Simulation summary

| Formula | Symmetry | System | Functional | Remark | Result |
|---|---|---|---|---|---|
| α-quartz SiO₂ | - | substitutional P impurity at the Si site next to a vacancy on the O sublattice, net spin 1 μB at charge 0 and 0 μB at charge -1, in a metastable form at charge -1 | r2SCAN + one-dimensional multiphonon theory with HSE06 coupling | such values missed their lab check badly, and real capture can be far faster | direct NMP electron capture cross section, 300 K, charge state 0 2.3e-15 cm² |
| diamond cubic Si | Fd-3m | Te on Si's site next to a vacancy of Si, net spin 1 μB at charge -1 and 0 μB at charge -2 | DD-r2SCAN + one-dimensional multiphonon theory with HSE06 coupling | it has rearranged away from the named sites; one vibration describes it poorly; depends on where the coupling is taken; such values missed their lab check badly, and real capture can be far faster | direct NMP electron capture cross section, 300 K, charge state -1 2.1e-19 cm² |
| beta-Si₃N₄ | P6₃/m, No. 176 | Si antisite on the N site next to a vacancy on the N sublattice, on the N site with 3 Si neighbours at a mean 1.73 Å and the N site with 3 Si neighbours at a mean 1.74 Å, net spin 1 μB at charge +1 and 0 μB at charge 0, in a metastable form at charge 0 | HSE06 + one-dimensional multiphonon theory | from an extrapolated curve; such values missed their lab check badly, and real capture can be far faster | σp(T = 300 K) for direct multiphonon capture of a hole at a defect of charge 0 1.2e-17 cm²; σp(T = 150 K) for direct multiphonon capture of a hole at a defect of charge 0 1.1e-17 cm²; σp(T = 450 K) for direct multiphonon capture of a hole at a defect of charge 0 1.9e-17 cm²; nonradiative hole capture coefficient at 300 K, direct multiphonon emission, for a centre initially in charge state 0 1.4e-10 cm³/s; Ea(σp) near 300 K, q = 0 before capture 0.02 eV |
| monoclinic HfO₂ | - | C interstitial defect, net spin 0 μB at charge 0 and 1 μB at charge -1, in a metastable form at charge 0 | HSE06 + one-dimensional multiphonon theory | one charge is never the lowest (negative U); depends on where the coupling is taken; such values missed their lab check badly, and real capture can be far faster | direct NMP electron capture cross section, 300 K, charge state 0 3.5e-15 cm²; direct NMP electron capture cross section, 150 K, charge state 0 3.4e-15 cm²; direct NMP electron capture cross section, 450 K, charge state 0 3.6e-15 cm²; Cn (300 K, direct multiphonon capture, defect charge q = 0 before capture) 3.3e-08 cm³/s; thermal activation energy of σn near 300 K, electron capture at q = 0 0.00 eV |
| ordered Hf₀.₅Zr₀.₅O₂ | Pc, No. 7 | substitutional Pt impurity at the Hf site, net spin 0 μB at charge -2 and 1 μB at charge -3, in a metastable form at charge -2 | DD-r2SCAN + one-dimensional multiphonon theory with HSE06 coupling | it has rearranged away from the named sites; one charge is never the lowest (negative U); from an extrapolated curve; other routes probably dominate; such values missed their lab check badly, and real capture can be far faster | direct NMP electron capture cross section, 300 K, charge state -2 1.8e-19 cm² |
| ZnGaInO₄ | P2/m, No. 10 | substitutional Os impurity at the Ga site, with its cations ordered, net spin 2 μB at charge +1 and 3 μB at charge 0 | HISS + one-dimensional multiphonon theory with HSE06 coupling | a lower electronic state was found; other routes probably dominate; near or past the s-wave limit, so it only shows fast capture; such values missed their lab check badly, and real capture can be far faster | direct NMP electron capture cross section, 300 K, charge state +1 9.9e-14 cm² |
| corundum (Al₂O₃) | - | substitutional Ru impurity at the Al site, net spin 0 μB at charge -1 and 1 μB at charge -2 | r2SCAN + one-dimensional multiphonon theory with HSE06 coupling | one charge is never the lowest (negative U); from an extrapolated curve; such values missed their lab check badly, and real capture can be far faster | direct NMP electron capture cross section, 300 K, charge state -1 4.6e-24 cm² |
| wurtzite GaN | P63mc | Ag on Ga's site, net spin 3 μB at charge +1 and 2 μB at charge 0 | HISS + one-dimensional multiphonon theory with HSE06 coupling | such values missed their lab check badly, and real capture can be far faster | σp(T = 300 K) for direct multiphonon capture of a hole at a defect of charge 0 2.1e-16 cm² |
| 4H-SiC | - | W interstitial defect, net spin 0 μB at charge +2 and 1 μB at charge +1 | r2SCAN + one-dimensional multiphonon theory with HSE06 coupling | depends on where the coupling is taken; such values missed their lab check badly, and real capture can be far faster | σp(T = 300 K) for direct multiphonon capture of a hole at a defect of charge +1 4.6e-19 cm² |
| wurtzite AlN | P63mc | Ca on Al's site, net spin 1 μB at charge 0 and 0 μB at charge -1 | r2SCAN + one-dimensional multiphonon theory with HSE06 coupling | from an extrapolated curve; near or past the s-wave limit, so it only shows fast capture; depends on where the coupling is taken; such values missed their lab check badly, and real capture can be far faster | σp(T = 300 K) for direct multiphonon capture of a hole at a defect of charge -1 3.6e-14 cm² |
| beta-Ga₂O₃ | C2/m, No. 12 | oxygen divacancy, on the O site with 3 Ga neighbours at a mean 1.91 Å and the O site with 3 Ga neighbours at a mean 1.87 Å, net spin 1 μB at charge +3 and 0 μB at charge +2, in a metastable form at charge +3 | HISS + one-dimensional multiphonon theory with HSE06 coupling | one charge is never the lowest (negative U); the pair isn't bound at some charges; other routes probably dominate; such values missed their lab check badly, and real capture can be far faster | direct NMP electron capture cross section, 300 K, charge state +3 6.3e-21 cm² |
| zinc-blende Si₀.₅Ge₀.₅ | - | W interstitial defect, an ordered alloy, net spin 1 μB at charge +1 and 0 μB at charge 0 | DD-r2SCAN + one-dimensional multiphonon theory with HSE06 coupling | from an extrapolated curve; other routes probably dominate; such values missed their lab check badly, and real capture can be far faster | σp(T = 300 K) for direct multiphonon capture of a hole at a defect of charge 0 5e-16 cm² |